DFT results

## initially bare monoclinic ZrO2(-111), after replacing 1.5 O per nm² by 2 Cl each, reaction O(surface) + 2 HCl(g) → 2 Cl(surface) + H2O(g), 1.33 nm² cell
r²SCAN+rVV10 results
remark: not checked against measurements
mean ΔE$_{rxn}$ from zero up to this coverage: -2.34 eV
incremental reaction energy, averaged from 0.8 per nm² up to this coverage: -2.24 eV

## cubic Al (Fm$\bar{3}$m), free-standing [111] nanowire (d = 0.95 nm), 31 atoms/cell
PBEsol on rescaled r²SCAN geometries results
remark: not checked against measurements
per-atom excess energy E$_{exc}$ vs. bulk (0 K): 0.519 eV atom⁻¹
surface excess energy based on nominal area at 0 K: 1.23 J/m2

## bare W(110) vs. amorphous Si$_3$N$_4$, NH$_2$ and NH densities 4.3 and 4.3 nm⁻², initial uptake of (diisopropylamino)silane after the inhibitor aniline (100 Pa; a full layer wherever it stays), precursor pressure of 10 Pa
transition-state theory on optB88-vdW//r²SCAN+rVV10 (no better than guessing on published processes) results
remark: r2SCAN+rVV10 missed its lab check on sticking probabilities; first steps on ideal surfaces, not a film's selectivity; one patch of a glass that a learned potential made; the slab has a lower form; this approach missed its lab check on selectivity; uptake on Si3N4 may be too low; uptake on W(110) may be too high
base-10 logarithm of the uptake rate on W(110) relative to Si$_3$N$_4$ at 150 °C: 11.4
base-10 logarithm of the uptake rate on W(110) relative to Si$_3$N$_4$ at 250 °C: 10.4
base-10 logarithm of the uptake rate on W(110) relative to Si$_3$N$_4$ at 350 °C: 9.8

## adsorbate-free CoSi$_2$(111) cut to expose an intact Si-Co-Si sandwich layer, C atom (bonded to 3 H and C; C-C 1.48 Å) of intact adsorbed acetylacetone (enol), coverage 0.91 × 10¹⁴ cm⁻²
r²SCAN on r²SCAN+rVV10 geometries results
Bader charge on C in the ground state: -0.01 e
Bader charge of C with the core hole (hole charge included): -1.16 e
Bader electron gain ΔN of the adsorbate in response to core ionization (overestimates the transferred charge): 0.54

## cubic zinc-blende Al$_{0.83}$Sc$_{0.17}$N with 2.08% of the cations substituted by Lu, zero stress, one Al$_{39}$Sc$_8$LuN$_{48}$ special quasirandom structure (SQS)
r²SCAN+rVV10 results
cell volume per cation: 22.23 Å3

## an isolated pair of neutral Ca and Mn atoms, lowest electronic state found, spin-unrestricted
scalar-relativistic CCSD(T) results
remark: unlike r2SCAN's
net unpaired electron count at an internuclear distance of 1.4 Å: 3

## complex formed between MoO$_2$Br$_2$ and SiF(OSiH$_3$)$_3$ prior to their gas-phase reaction to MoO(OSi(OSiH$_3$)$_3$)Br$_2$F, singlet; second reactant: a molecular model of a fluoride; surface modeled: silica
ωB97X-D3(BJ) results
relative entropy at 298 K and 1 bar (vs. separated reactants): -194.2 J/(mol K)
Mo–O distance for the extra bond between the two reactants: 2.51 Å
Mayer bond order for the additional inter-reactant Mo-O bond: 0.15
sum of Hirshfeld charges on the atoms of the first reactant: 0.04 e

## Cl-covered Si(001)-2×1, with one C atom just under the site, reaction SiH4(g) + Cl* → H* + SiH3Cl(g) (exchange with a surface group; the two bonds swap partners) at a surface Si atom, 2.36 nm² cell
r²SCAN+rVV10 results
zero-point correction to E$_a$ from the adsorbed state: 0.02 eV
zero-point correction to E$_{TS}$, with the separated reactants as the zero of energy: 0.05 eV
zero-point energy correction to the adsorption energy before reaction: 0.03 eV
zero-point energy correction to the reaction energy from the separated reactants to the separated products: 0.04 eV

## planar-constrained hexagonal h-Al$_{0.83}$Sc$_{0.17}$N with 8.33% of the cations replaced by Gd, zero stress, one Al$_{36}$Sc$_8$Gd$_4$N$_{48}$ special quasirandom structure (SQS)
r²SCAN+rVV10 results
remark: not checked against measurements
E − E$_{wz}$: 170.4 meV per formula unit

## wurtzite AlN with Mg on 4.17% of the cation sites and Si on 4.17% of the cation sites, stress-free, one quasi-random Al44Mg2Si2N48 cell
LDA results
static dielectric constant in the c-plane, strain-clamped: 8.12
static dielectric constant along c at fixed strain: 9.58

## amorphous InGaZnO$_4$, O atom (bonded to 1 In, 1 Ga and 1 Zn at 1.81 to 2.10 Å), quenched sample no. 3, free of defects
LAK on r²SCAN geometries results
remark: such values missed their lab check; a learned potential made the glass
¹⁷O quadrupolar coupling constant C_Q: 4.52 MHz

## sapphire (Al$_2$O$_3$), Si in an interstitial position
r²SCAN with HSE06 band edges results
remark: a lower state may be missing; a charge may not be stable; an unsure finite-size correction; the host's gap may be too narrow
(2−/4−) transition level above the valence band: 8.03 eV
(2−/4−) transition level below the conduction band: 0.08 eV

## bare, distorted (100) surface of cubic TaN, surface N atom (bonded to Ta, and to 2 Si of the adsorbate; 1.3 Å above the adsorbate-free surface's top heavy atom) beside reacted trisilylamine (split into SiH2 (on N and Ta), 3 × H (on Ta) and H4NSi2 (on N and Ta)), coverage 0.65 × 10¹⁴ cm⁻²
RPBE ΔSCF on r²SCAN+rVV10 geometries results
remark: its lab check passed, but had no case like this; the thin slab distorts; the surface is metastable, as it has a lower form; the slab is probably too thin, so it may be 0.4 eV off; other products may be lower
E$_B$(N 1s) (E$_F$ = 0, calibrated to one experimental line): 396.68 eV
nitrogen 1s core-electron binding energy shift (ΔCEBE) from the same level in the substrate: -1.77 eV

## Pca2₁ ZrO$_2$ with 3.12% Ca on cation sites, compensated by vacancies on 1.56% of O sites, biaxially strained (+2%) (001) film, single Zr$_{31}$CaO$_{63}$ SQS, coherent polarization reversal, O-crossing path through Pbcm (cation planes traversed)
r²SCAN results
remark: not checked against measurements
polarization reversal barrier: 155.4 meV per formula unit
ΔE between final and initial polarization states, E$_{final}$ − E$_{initial}$, with dopants kept on their original sites: 0.0 meV per formula unit
half of the polarisation reversal 2P_s along the c-axis: 70.5 μC cm⁻²

## hexagonal Sr$_7$Au$_3$ (P6$_3$mc), r2SCAN-relaxed structure
GGA-PBEsol results
Sharvin conductance per unit area through the (0001) plane: 0.190 ×10¹⁵ S/m²
Sharvin conductance per unit area through the (10$\bar{1}$0) plane: 0.175 ×10¹⁵ S/m²
Sharvin conductance per unit area through the (11$\bar{2}$0) plane: 0.176 ×10¹⁵ S/m²
Sharvin conductance per unit area through the (10$\bar{1}$1) plane: 0.182 ×10¹⁵ S/m²

## monoclinic HfO$_2$, B in an interstitial position, in the q = -1 charge state
r²SCAN results
remark: such values missed their lab check
initial-state ΔBE(O 1s) vs. defect-free crystal (single atom at r = 1.4 Å from defect center): 1.46 eV
initial-state ΔBE(O 1s) vs. defect-free crystal (single atom at r = 2.3 Å from defect center): 0.00 eV
oxygen 1s initial-state core-level shift (CLS) in binding energy with respect to the pristine crystal, for the one atom with the lower value among 2 inequivalent types 2.7 Å from the center of the defect: -0.50 eV
initial-state O 1s core-level binding energy shift relative to the pristine crystal for an atom 2.7 Å from the defect center (higher value of 2 inequivalent site types at that distance): -0.24 eV
initial-state ΔBE(O 1s) vs. defect-free crystal (single atom at r = 2.8 Å from defect center): -0.06 eV
oxygen 1s initial-state core-level shift (CLS) in binding energy with respect to the pristine crystal, for the one atom with the lower value among 2 inequivalent types 2.9 Å from the center of the defect: -0.43 eV

## pair of neutral Li and Xe atoms in vacuum, lowest-lying state found, measured from the free-atom dissociation limit
scalar-relativistic LDA results
remark: not checked against measurements
E$_{int}$ at R = 0.8 Å: 95.89 eV
E$_{int}$ at R = 0.9 Å: 64.79 eV
E$_{int}$ at R = 1 Å: 45.39 eV
E$_{int}$ at R = 1.1 Å: 32.49 eV
E$_{int}$ at R = 1.2 Å: 23.40 eV
E$_{int}$ at R = 1.3 Å: 16.80 eV

## In-Ga-O in the amorphous phase (In:Ga at. ratio 1:1), O atom (neighbours In at 2.11 Å (which has 5 O), In at 2.21 Å (5 O), In at 2.21 Å (6 O), In at 2.34 Å (7 O); 2.97 Å from the defect) at an O vacancy holding two H (charge +1; as H2; the missing O was bonded to 1 In and 2 Ga; nearest metals Ga at 1.8 Å, In at 2.1 Å, Ga at 3.0 Å, Ga at 3.0 Å and Ga at 3.2 Å)
LAK on r²SCAN geometries results
remark: a learned potential made the glass; it may ionize in a larger cell; this form is never the stable one in HSE06
integrated s spin density within the atom's PAW sphere: 0.009 electrons
p-orbital spin population in the atom's PAW sphere: 0.070 electrons

## TiN (100), bare, reaction RuCp2 → C10H9Ru* + H* (by C-H scission, on the surface's metal atoms; RuCp2 = bis(cyclopentadienyl)ruthenium) at a full inhibitor layer of acetic acid (bound by AcOH → C2H3O2* + ½ H2; 5.6 per nm²), less one molecule per cell,, cell footprint 1.78 nm²
optB88-vdW//r²SCAN+rVV10 results
remark: not checked against measurements; from a constrained structure, not a true saddle
transition-state level, with the zero of energy at the separated reactants: 0.36 eV
barrier height measured from the adsorbed state: 1.59 eV
E$_{TS}$(inhibited) − E$_{TS}$(uninhibited), each at its best site: -0.31 eV

## CF$_3$* dissociation to CF$_2$* + F* at the (110) surface of tungsten
harmonic transition-state theory on optB88-vdW//rev-vdW-DF2 results
remark: the same calculation in rev-vdW-DF2 missed its lab check on barriers; further bonds break past the saddle
log10(k$_f$/s⁻¹) at 200 °C: 12.5
log10(k$_f$/s⁻¹) at 300 °C: 12.6
log10(k$_f$/s⁻¹) at 400 °C: 12.6
log10 of the reverse rate constant in s⁻¹ at 300 °C, per site at unit coverages: 2.9

## gas-phase electron-impact dissociative ionization BaH + e⁻ → Ba⁺ + H + 2e⁻
ωB97M-V//ωB97X-D3(BJ) results
remark: not checked against measurements
thermochemical threshold E$_{th}$(0 K): 7.24 eV

## the gas-phase dissociative ionization e⁻ + TaHF3 → TaF3⁺ + H + 2 e⁻
B2GP-PLYP-D3(BJ)//ωB97X-D3(BJ) results
remark: not checked against measurements
thermochemical threshold E$_{th}$(0 K): 10.71 eV

## antipolar Pbca ZrO$_2$ co-doped with 3.12% La and 3.12% Ga on the cation sublattice and charge-compensated by 1.56% vacancies on the O sublattice, zero stress, one Zr$_{30}$LaGaO$_{63}$ special quasirandom structure (SQS)
GGA-PBEsol results
remark: not checked against measurements
relative energy (polar Pca2_1 phase = 0): -14.2 meV per formula unit

## MoSi2 (I4/mmm), randomly placed interstitial O atoms, 3.2 per 100 lattice sites
GGA-PBEsol results
mass per unit volume: 6.26 g cm⁻³
volume change relative to the perfect crystal with the same number of lattice sites (uncertainty at least 0.5 percentage points): 2.4 %

## gas-phase dissociation dmp → CH2NMe2 + C2H4, parent molecule: 3-dimethylaminopropyl radical
PBE0-D3(BJ)//ωB97X-D3(BJ) results
remark: not checked against measurements
dissociation energy at 0 K: 0.73 eV

## aqueous cleavage of the Si-H bond of Si(SiH3)(NH2)(OH)-H (a cluster model of silicon with nitrogen) by OH⁻, associative pathway, 3 additional explicit waters, etchant concentration 1 mol/L
LC-ωPBE-D3(BJ)/SMD//B3LYP-D4 results
remark: this method missed its lab check
G(reactant complex) − G(separated reactants) at 25 °C: 0.0 kJ/mol
Gibbs free energy of the first transition state (Si-O bond formation and H transfer) relative to the separated reactants at 25 °C: 46.7 kJ/mol
relative Gibbs energy of the intermediate adduct (25 °C, separated reactants taken as zero): 24.1 kJ/mol
ΔG‡ of TS2 measured from the separated reactants at 25 °C (Si–H scission and 2 H transfers): 45.6 kJ/mol
ΔG$_{PC}$ relative to isolated reactants (T = 25 °C): -79.7 kJ/mol

## Si-I, Ga–C defect pair ($\mathrm{Ga_{Si}}$–$\mathrm{C_{i}}$), charge 0, spin 1/2, about C2v symmetry, nucleus: Ga with 1 C at 1.92 Å and 2 Si at 2.32 Å, part of the defect, 1.92 Å from the atom with the most spin
PBEsol on HSE06 geometries results
remark: the isotropic part lacks core polarization
Fermi contact term for ⁶⁹Ga: -56.0 MHz
axial hyperfine coupling constant b of ⁶⁹Ga (with A∥ = a + 2b): 1.33 MHz

## amorphous InGaZnO_x (In/Ga/Zn molar ratio 5/1/3), O atom (bonded to 2 In and 1 Ga; 3.14 Å from the defect) at an O vacancy holding one H (charge +1; as H on metal; the missing O was bonded to 3 In and 1 Zn; nearest metals In at 1.9 Å, In at 2.5 Å, In at 2.5 Å, Zn at 2.6 Å and In at 3.3 Å)
HSE06 on r²SCAN geometries results
remark: such values missed their lab check; a learned potential made the glass; includes a lasting rearrangement of the glass
¹⁷O quadrupolar coupling constant C_Q: 5.28 MHz

## silicon dangling bond with two Si neighbors and one O neighbor, near the interface between Si(001) and Al$_2$O$_3$, 0.6 Å into the Si from interface 2, the lower (001) face of Si against Al2O3, total charge 0, reaction: Si• + H2O → Si-OH + H
r²SCAN+rVV10 + transition-state theory with a kT/h prefactor results
remark: one path at one site in one model; a route with other bond changes is lower; the released atom ends up bonded, not free; not checked against measurements
base-10 logarithm of the zero-point-corrected forward rate in s⁻¹ at 125 °C: -4.1
base-10 logarithm of the zero-point-corrected forward rate in s⁻¹ at 400 °C: 3.1

## orthorhombic Pd$_5$In$_3$ (Pbam), geometry optimized at the r²SCAN level, axis convention c < a < b
r²SCAN results
Sharvin conductance per unit area through the (111) plane: 0.490 ×10¹⁵ S/m²

## MnP-type NiSi(010) with one surface Si vacancy per cell, surface cell area 114 Å²
LAK + Boltzmann transport results
remark: the same calculation in r2SCAN missed its lab check on pure metals
surface diffuseness 1 − p (0 = fully specular): 0.679
surface-scattering contribution to the resistivity–thickness product per surface, thick-film limit, averaged over current directions: 14.76 μΩ cm nm
Δρ·d per surface, thick-film limit, I ∥ [100]: 12.70 μΩ cm nm
Δρ·d per surface, thick-film limit, I ∥ [001]: 16.83 μΩ cm nm
σ$_{diff}$ per defect: 31.8 Å²
Δ(ρt)/n$_d$ with n$_d$ in nm⁻² (clean surface as reference): 6.92 μΩ cm nm

## one titanium atom on an unsupported 1H-WS$_2$ monolayer with two neighbouring columns of sulfur removed
r²SCAN+rVV10 results
remark: not checked against measurements; assumes that the spin changes freely; leaving the opening costs more
ΔE‡ for passage through the sheet, relative to the landing site: 2.84 eV